DFT results

According to a search for hops corrected in HSE06 (with a learned potential, which alone relaxed some or all structures), In2(CN2)3 (R-3c) (ion: Cu, by: interstitial, directions: 1) has a lowest barrier to long-range interstitial Cu migration with the HSE06 hybrid functional of 1.26 eV.
At the r2SCAN level, the (001) surface of Sr7W4O19 (C2/m) shows a surface energy of 0.8 J m-2.
At the r2SCAN+U level, Sr16Cu7CoO28 (P1) shows an enthalpy of formation of -2.2 eV/atom.
According to r2SCAN+rVV10, Nb4Rh2Te13 (C2/m) has a cell volume per atom of 28 Å³/atom.
At the r2SCAN level, Sr3Al3TaSi2O14 (P321) shows a D_calc of 4.55 g/cm3, a signed distance to the hull of all other phases (positive above) of -12 meV atom⁻¹ and a cohesion energy of 6.49 eV/atom.
According to r2SCAN+rVV10, Ca2PO3N (Pnma) has a magnetic moment of 0.0 Bohr magnetons per atom.
At the RPA, on RPBE's structures level, the (001) surface of B19 MoRh shows a RPA adsorption energy of CO of -1.08 eV.
At the HSE06 with spin-orbit coupling where it matters, averaged at 300 K, over all directions level, CdSiN2 (Pna2_1) shows a direction-averaged hole mass from HSE06 of 1.07 m0.